Relaxed structures from a DFT study of interstitial Ca at the perfect screw dislocation in Si (Fd-3m)

They can include metastable forms and reference structures, such as a clean host or a free molecule. Learned potentials proposed many of the starting structures, and made any amorphous part.

The defect in the dipole's cell (CaSi576, charge +2), relaxed in r2SCAN:
577
Lattice="20.3435 -18.8596 1.9249 19.8426 18.8596 -1.9245 0 0 15.3992" pbc="T T T"
Si 28.887 9.831 -0.948
Si 13.288 8.953 -0.69
Si 26.652 9.095 -0.727
Si 13.28 6.599 -0.626
Si 15.504 9.766 -0.552
Si 24.409 13.016 -0.572
Si 17.762 5.875 -0.461
Si 24.428 5.937 -0.527
Si 19.972 9.041 -0.491
Si 22.191 9.85 -0.532
Si 15.507 12.124 -0.52
Si 22.188 12.207 -0.482
Si 19.978 6.685 -0.449
Si 17.723 12.93 -0.443
Si 17.789 3.521 -0.321
Si 17.703 15.285 -0.312
Si 19.913 16.105 -0.29
Si 13.571 -0.452 0.048
Si 15.736 0.361 -0.031
Si 39.067 0.387 0.01
Si 19.852 18.456 -0.043
Si 5.596 0.441 0.081
Si 28.796 0.566 0.338
Si 24.646 -3.5 0.395
Si 13.506 -2.809 0.359
Si 5.486 2.784 0.359
Si 34.539 3.475 0.403
Si 26.87 -2.69 0.538
Si 11.32 -3.696 0.645
Si 32.321 2.644 0.557
Si 7.718 3.504 0.608
Si 11.308 -6.014 0.721
Si 7.71 5.877 0.703
Si 29.145 -6.688 0.84
Si 30.005 6.72 0.888
Si 30.017 9.072 0.939
Si 9.054 -6.671 1.048
Si 9.926 6.642 1.05
Si 9.927 9.004 0.97
Si 31.368 -5.945 1.193
Si 27.748 6.06 1.195
Si 12.165 9.737 1.194
Si 25.538 9.864 1.246
Si 31.367 -3.579 1.298
Si 12.204 2.674 1.349
Si 14.412 5.835 1.343
Si 25.542 12.227 1.305
Si 6.762 -2.66 1.379
Si 27.668 3.749 1.367
Si 16.631 6.642 1.439
Si 23.315 6.717 1.41
Si 16.627 8.998 1.389
Si 23.314 9.074 1.377
Si 18.846 9.805 1.433
Si 14.383 12.903 1.393
Si 4.543 -3.481 1.502
Si 33.587 -2.812 1.529
Si 14.426 3.479 1.49
Si 21.098 5.906 1.484
Si 18.84 12.16 1.476
Si 21.056 12.97 1.467
Si 10.286 -0.547 1.603
Si 18.91 2.735 1.638
Si 25.515 2.793 1.551
Si 21.118 3.551 1.618
Si 21.029 15.323 1.606
Si 33.505 -0.466 1.834
Si 25.495 0.432 1.841
Si 23.33 -0.385 1.916
Si 2.198 0.417 1.908
Si 12.407 0.352 1.883
Si 18.989 0.385 1.9
Si 35.72 0.362 1.917
Si 16.783 -0.432 1.952
Si 6.676 -0.337 2.028
Si 19.163 -16.122 2.185
Si 21.373 -15.304 2.203
Si 21.277 -3.542 2.207
Si 16.835 -2.783 2.184
Si 21.349 -12.95 2.334
Si 19.09 -6.699 2.338
Si 21.308 -5.895 2.348
Si 14.621 -3.583 2.29
Si 23.486 -2.726 2.253
Si 35.669 2.705 2.275
Si 4.362 3.573 2.285
Si 16.888 -12.216 2.378
Si 23.568 -12.149 2.408
Si 16.878 -9.857 2.427
Si 23.566 -9.792 2.44
Si 19.1 -9.056 2.382
Si 14.636 -5.936 2.421
Si 14.662 -13.018 2.475
Si 25.79 -6.633 2.511
Si 10.155 -2.769 2.513
Si 12.418 -9.073 2.631
Si 25.786 -8.989 2.576
Si 12.419 -6.727 2.634
Si 28.041 -3.504 2.578
Si 31.151 3.501 2.584
Si 28.028 -5.874 2.699
Si 8.813 2.865 2.655
Si 31.157 5.867 2.712
Si 8.71 0.56 2.932
Si 28.793 0.582 2.857
Si 28.886 9.855 2.917
Si 7.933 -5.857 3.04
Si 11.06 5.84 3.042
Si 32.519 -6.775 3.113
Si 28.908 2.885 3.123
Si 7.946 -3.489 3.157
Si 30.247 -2.785 3.217
Si 11.062 3.476 3.183
Si 13.287 6.617 3.229
Si 26.642 6.754 3.177
Si 13.285 8.974 3.162
Si 26.654 9.106 3.156
Si 24.427 5.945 3.335
Si 15.506 9.773 3.298
Si 22.187 9.843 3.316
Si 15.503 12.13 3.328
Si 24.405 13.006 3.269
Si 34.719 -3.599 3.448
Si 17.755 5.867 3.388
Si 19.972 6.679 3.398
Si 19.968 9.035 3.356
Si 22.185 12.2 3.366
Si 17.72 12.936 3.408
Si 3.394 -2.715 3.484
Si 15.563 2.695 3.473
Si 17.776 3.511 3.525
Si 24.426 3.591 3.473
Si 17.699 15.292 3.54
Si 36.929 -2.79 3.553
Si 22.225 2.769 3.568
Si 19.908 16.107 3.565
Si 26.757 -0.347 3.715
Si 3.242 -0.377 3.822
Si 36.885 -0.437 3.791
Si 15.609 0.354 3.828
Si 22.283 0.419 3.827
Si 39.088 0.385 3.838
Si 19.836 18.456 3.832
Si 13.383 -0.458 3.93
Si 20.096 -0.404 3.855
Si 5.407 0.437 3.899
Si 32.504 0.361 3.861
Si 22.496 -16.094 4.102
Si 18.041 -15.34 4.143
Si 17.951 -3.569 4.125
Si 20.161 -2.755 4.102
Si 30.393 -0.56 4.126
Si 24.633 -3.493 4.238
Si 13.493 -2.8 4.209
Si 5.473 2.794 4.21
Si 18.012 -12.985 4.281
Si 24.687 -12.933 4.335
Si 20.232 -12.178 4.269
Si 20.223 -9.821 4.309
Si 22.445 -9.019 4.35
Si 15.757 -6.721 4.333
Si 22.438 -6.661 4.297
Si 17.975 -5.923 4.256
Si 34.526 3.495 4.256
Si 13.544 -12.23 4.444
Si 15.761 -9.078 4.367
Si 24.661 -5.855 4.391
Si 26.853 -2.674 4.353
Si 32.306 2.684 4.404
Si 26.911 -12.156 4.505
Si 13.542 -9.877 4.506
Si 26.91 -9.802 4.517
Si 11.26 -3.517 4.46
Si 7.658 3.681 4.494
Si 11.267 -5.89 4.559
Si 7.669 5.999 4.568
Si 29.148 -6.698 4.687
Si 30.015 6.669 4.7
Si 29.14 -9.056 4.763
Si 9.931 9.012 4.817
Si 30.019 9.032 4.772
Si 9.049 -6.646 4.911
Si 9.922 6.656 4.894
Si 31.401 -6.038 5.012
Si 27.797 5.913 5.041
Si 31.417 -3.717 5.078
Si 27.789 3.541 5.136
Si 12.164 9.749 5.059
Si 25.521 9.892 5.098
Si 6.771 -2.692 5.201
Si 12.214 2.646 5.227
Si 14.411 5.823 5.194
Si 16.627 8.996 5.238
Si 23.306 9.077 5.229
Si 25.527 12.242 5.161
Si 14.386 12.902 5.249
Si 4.55 -3.498 5.34
Si 14.434 3.463 5.347
Si 21.089 5.91 5.334
Si 16.631 6.637 5.29
Si 23.304 6.72 5.262
Si 18.848 9.804 5.282
Si 18.844 12.161 5.323
Si 21.062 12.973 5.315
Si 33.597 -2.819 5.374
Si 25.566 2.791 5.384
Si 8.691 0.531 5.452
Si 18.897 2.735 5.485
Si 21.103 3.556 5.466
Si 21.039 15.329 5.452
Si 25.665 0.444 5.649
Si 33.671 -0.46 5.688
Si 6.571 -0.37 5.734
Si 18.968 0.384 5.73
Si 16.779 -0.436 5.757
Si 23.447 -0.377 5.755
Si 2.199 0.415 5.807
Si 35.833 0.361 5.77
Si 12.303 0.323 5.877
Si 19.17 -16.125 6.029
Si 21.38 -15.314 6.05
Si 16.826 -2.785 6.026
Si 14.616 -3.592 6.135
Si 21.284 -3.533 6.06
Si 23.499 -2.719 6.107
Si 35.68 2.701 6.108
Si 4.36 3.571 6.14
Si 21.355 -12.959 6.182
Si 16.888 -12.207 6.229
Si 19.102 -9.05 6.234
Si 19.093 -6.694 6.191
Si 21.313 -5.889 6.199
Si 14.666 -13.008 6.33
Si 23.574 -12.158 6.258
Si 16.88 -9.85 6.278
Si 23.565 -9.802 6.288
Si 14.633 -5.945 6.262
Si 12.408 -9.08 6.449
Si 25.792 -9.025 6.419
Si 12.409 -6.723 6.434
Si 25.783 -6.663 6.353
Si 28.005 -3.519 6.392
Si 8.822 2.752 6.361
Si 31.126 3.497 6.441
Si 28.009 -5.885 6.538
Si 10.164 -2.878 6.506
Si 30.37 -0.599 6.638
Si 31.138 5.865 6.561
Si 28.888 9.827 6.75
Si 10.268 -0.574 6.782
Si 7.914 -5.849 6.902
Si 30.252 -2.907 6.912
Si 11.042 5.839 6.885
Si 32.517 -6.763 6.983
Si 7.915 -3.486 7.038
Si 11.03 3.473 7.005
Si 26.641 6.745 6.962
Si 13.287 8.953 7.007
Si 26.652 9.093 6.972
Si 28.913 2.774 7.051
Si 13.28 6.6 7.073
Si 15.504 9.765 7.148
Si 24.407 13.019 7.131
Si 17.761 5.875 7.241
Si 24.43 5.937 7.172
Si 19.97 9.041 7.21
Si 22.189 9.851 7.17
Si 15.506 12.123 7.178
Si 22.186 12.208 7.22
Si 34.717 -3.602 7.294
Si 3.413 -2.717 7.327
Si 15.58 2.702 7.334
Si 24.429 3.581 7.295
Si 19.977 6.685 7.253
Si 17.722 12.93 7.257
Si 36.925 -2.789 7.41
Si 22.223 2.767 7.402
Si 17.788 3.521 7.382
Si 17.702 15.284 7.387
Si 19.912 16.104 7.411
Si 32.39 0.322 7.552
Si 22.285 0.414 7.635
Si 13.571 -0.452 7.749
Si 3.371 -0.375 7.682
Si 20.08 -0.405 7.685
Si 26.638 -0.386 7.687
Si 36.882 -0.44 7.678
Si 15.737 0.362 7.672
Si 39.068 0.386 7.71
Si 19.851 18.455 7.658
Si 5.596 0.442 7.782
Si 20.155 -2.755 7.948
Si 28.754 0.535 7.889
Si 22.491 -16.092 7.962
Si 18.046 -15.336 7.986
Si 17.943 -3.565 7.972
Si 18.016 -12.983 8.126
Si 20.234 -12.179 8.114
Si 22.434 -6.668 8.146
Si 17.968 -5.92 8.106
Si 24.632 -3.516 8.087
Si 13.505 -2.81 8.059
Si 5.486 2.785 8.059
Si 34.528 3.477 8.089
Si 24.689 -12.934 8.195
Si 20.223 -9.824 8.156
Si 15.754 -9.077 8.217
Si 22.444 -9.024 8.197
Si 15.747 -6.721 8.184
Si 24.657 -5.874 8.236
Si 26.852 -2.711 8.215
Si 32.312 2.644 8.209
Si 13.528 -12.22 8.291
Si 11.319 -3.697 8.345
Si 7.718 3.504 8.308
Si 26.905 -12.138 8.404
Si 13.525 -9.856 8.352
Si 26.906 -9.789 8.393
Si 11.307 -6.015 8.421
Si 7.71 5.878 8.403
Si 29.143 -6.693 8.528
Si 29.143 -9.054 8.613
Si 30.014 6.685 8.55
Si 30.021 9.045 8.626
Si 9.054 -6.674 8.748
Si 9.925 6.642 8.749
Si 9.925 9.005 8.668
Si 31.373 -5.966 8.859
Si 31.392 -3.609 8.906
Si 27.697 3.71 8.876
Si 27.76 6.031 8.872
Si 12.163 9.74 8.89
Si 25.539 9.864 8.943
Si 12.203 2.675 9.049
Si 14.41 5.838 9.045
Si 25.543 12.227 9.004
Si 6.761 -2.658 9.081
Si 16.63 6.642 9.14
Si 23.316 6.716 9.107
Si 16.625 8.998 9.09
Si 23.315 9.073 9.076
Si 18.844 9.806 9.134
Si 14.382 12.9 9.092
Si 4.543 -3.479 9.204
Si 33.591 -2.818 9.223
Si 25.537 2.794 9.224
Si 14.424 3.482 9.192
Si 21.1 5.906 9.184
Si 18.838 12.161 9.177
Si 21.054 12.97 9.168
Si 10.286 -0.547 9.303
Si 18.913 2.735 9.34
Si 21.123 3.55 9.318
Si 21.028 15.323 9.307
Si 33.49 -0.466 9.48
Si 25.5 0.436 9.532
Si 23.335 -0.386 9.618
Si 2.197 0.417 9.609
Si 12.406 0.353 9.583
Si 18.99 0.385 9.605
Si 35.713 0.356 9.606
Si 16.783 -0.433 9.654
Si 6.676 -0.336 9.729
Si 19.164 -16.123 9.878
Si 21.373 -15.306 9.902
Si 21.277 -3.543 9.906
Si 16.834 -2.784 9.885
Si 35.675 2.701 9.948
Si 21.348 -12.952 10.033
Si 19.089 -6.7 10.037
Si 21.308 -5.896 10.047
Si 14.621 -3.586 9.99
Si 23.489 -2.728 9.951
Si 4.362 3.573 9.985
Si 16.885 -12.216 10.074
Si 23.566 -12.153 10.108
Si 16.876 -9.858 10.124
Si 23.562 -9.798 10.139
Si 19.099 -9.056 10.081
Si 14.634 -5.94 10.12
Si 14.66 -13.02 10.165
Si 25.78 -6.648 10.207
Si 10.154 -2.769 10.212
Si 12.415 -9.082 10.324
Si 25.782 -9 10.275
Si 12.418 -6.734 10.332
Si 28.003 -3.541 10.254
Si 31.147 3.498 10.252
Si 28.018 -5.902 10.393
Si 28.802 0.489 10.373
Si 8.813 2.866 10.355
Si 31.149 5.867 10.404
Si 8.71 0.561 10.632
Si 28.89 9.846 10.602
Si 7.933 -5.857 10.738
Si 28.854 2.882 10.685
Si 11.059 5.843 10.743
Si 32.516 -6.772 10.802
Si 30.252 -2.962 10.837
Si 26.659 9.096 10.846
Si 7.946 -3.49 10.856
Si 11.061 3.478 10.883
Si 13.284 6.624 10.93
Si 26.648 6.74 10.852
Si 13.28 8.984 10.866
Si 24.432 5.942 11.031
Si 15.504 9.774 10.999
Si 22.188 9.843 11.015
Si 15.5 12.13 11.03
Si 24.406 13.006 10.968
Si 34.716 -3.603 11.143
Si 17.755 5.867 11.088
Si 19.973 6.679 11.098
Si 19.968 9.035 11.056
Si 22.186 12.2 11.065
Si 17.717 12.937 11.108
Si 3.393 -2.715 11.185
Si 15.563 2.695 11.173
Si 17.778 3.512 11.225
Si 24.448 3.588 11.157
Si 17.695 15.293 11.241
Si 36.926 -2.791 11.252
Si 22.241 2.768 11.264
Si 19.905 16.108 11.265
Si 26.783 -0.36 11.399
Si 3.241 -0.376 11.523
Si 36.875 -0.438 11.486
Si 15.608 0.354 11.528
Si 22.295 0.418 11.53
Si 32.532 0.352 11.548
Si 39.082 0.384 11.537
Si 19.834 18.457 11.531
Si 30.47 -0.779 11.573
Si 13.382 -0.458 11.63
Si 20.104 -0.403 11.558
Si 5.406 0.437 11.6
Si 22.495 -16.094 11.802
Si 18.046 -15.34 11.837
Si 17.953 -3.569 11.825
Si 20.165 -2.755 11.802
Si 24.637 -3.496 11.936
Si 13.492 -2.801 11.908
Si 5.473 2.794 11.91
Si 34.588 3.514 11.948
Si 18.01 -12.984 11.977
Si 24.686 -12.935 12.035
Si 20.231 -12.179 11.968
Si 20.222 -9.821 12.008
Si 22.445 -9.02 12.049
Si 15.757 -6.722 12.032
Si 22.438 -6.661 11.996
Si 17.976 -5.923 11.956
Si 13.542 -12.234 12.135
Si 15.76 -9.079 12.065
Si 24.662 -5.859 12.09
Si 26.863 -2.685 12.051
Si 32.37 2.749 12.074
Si 26.91 -12.158 12.206
Si 13.539 -9.879 12.203
Si 26.908 -9.804 12.218
Si 11.259 -3.519 12.158
Si 7.658 3.682 12.195
Si 11.267 -5.892 12.256
Si 7.669 6 12.269
Si 29.145 -6.702 12.39
Si 30.02 6.684 12.391
Si 29.139 -9.059 12.464
Si 9.93 9.015 12.521
Si 30.02 9.045 12.468
Si 9.05 -6.652 12.605
Si 9.922 6.658 12.595
Si 31.404 -6.057 12.716
Si 27.8 5.944 12.734
Si 31.421 -3.739 12.79
Si 27.762 3.585 12.845
Si 12.161 9.758 12.767
Si 25.526 9.884 12.791
Si 6.771 -2.692 12.9
Ca 29.88 1.499 12.867
Si 12.214 2.646 12.926
Si 14.41 5.825 12.893
Si 16.627 8.996 12.938
Si 23.309 9.074 12.927
Si 25.529 12.237 12.857
Si 4.55 -3.498 13.04
Si 14.433 3.464 13.045
Si 21.092 5.909 13.032
Si 16.63 6.637 12.989
Si 23.307 6.718 12.959
Si 18.847 9.805 12.981
Si 18.843 12.162 13.022
Si 14.384 12.904 12.951
Si 21.062 12.973 13.014
Si 33.597 -2.825 13.073
Si 25.56 2.789 13.091
Si 8.691 0.531 13.152
Si 18.904 2.735 13.183
Si 21.113 3.555 13.162
Si 21.039 15.329 13.151
Si 33.665 -0.466 13.399
Si 6.571 -0.37 13.433
Si 18.97 0.385 13.428
Si 25.707 0.445 13.353
Si 16.781 -0.435 13.455
Si 23.473 -0.374 13.454
Si 2.197 0.416 13.507
Si 35.831 0.357 13.472
Si 12.302 0.322 13.576
Si 19.168 -16.127 13.727
Si 21.379 -15.315 13.749
Si 16.828 -2.784 13.724
Si 14.617 -3.59 13.834
Si 21.293 -3.529 13.76
Si 23.512 -2.716 13.809
Si 35.686 2.696 13.822
Si 4.359 3.572 13.841
Si 21.353 -12.96 13.882
Si 16.895 -12.2 13.928
Si 19.106 -9.046 13.933
Si 19.097 -6.69 13.891
Si 21.318 -5.885 13.899
Si 14.669 -12.989 14.027
Si 23.572 -12.159 13.958
Si 16.883 -9.844 13.977
Si 23.562 -9.804 13.989
Si 14.635 -5.943 13.961
Si 12.412 -9.075 14.147
Si 25.789 -9.029 14.121
Si 12.41 -6.72 14.133
Si 25.778 -6.668 14.056
Si 27.984 -3.534 14.105
Si 8.822 2.752 14.061
Si 28.003 -5.897 14.245
Si 10.164 -2.88 14.205
Si 31.173 3.647 14.253
Si 31.147 5.98 14.289
Si 30.393 -0.722 14.538
Si 10.268 -0.575 14.482
Si 7.916 -5.853 14.597
Si 11.043 5.839 14.585
Si 32.511 -6.748 14.706
Si 7.916 -3.489 14.735
Si 30.237 -3.005 14.653
Si 11.03 3.472 14.704
Si 26.638 6.747 14.67
Si 28.864 2.929 14.923
Si 34.713 -3.6 15.003
Si 3.413 -2.717 15.025
Si 15.581 2.701 15.03
Si 24.432 3.583 15.007
Si 36.922 -2.787 15.112
Si 22.226 2.767 15.104
Si 32.407 0.306 15.289
Si 22.293 0.415 15.33
Si 3.371 -0.375 15.38
Si 20.085 -0.403 15.38
Si 26.68 -0.356 15.407
Si 36.88 -0.438 15.385
Si 20.159 -2.752 15.647
Si 22.49 -16.092 15.663
Si 18.051 -15.336 15.688
Si 17.947 -3.56 15.67
Si 18.016 -12.982 15.828
Si 20.235 -12.177 15.814
Si 22.44 -6.662 15.847
Si 17.973 -5.914 15.805
Si 24.689 -12.933 15.895
Si 20.225 -9.821 15.857
Si 15.766 -9.063 15.918
Si 22.447 -9.019 15.898
Si 15.753 -6.71 15.884
Si 24.664 -5.862 15.939
Si 13.555 -12.188 16
Si 26.905 -12.136 16.105
Si 13.538 -9.831 16.054
Si 26.907 -9.787 16.096
Si 29.144 -9.051 16.317
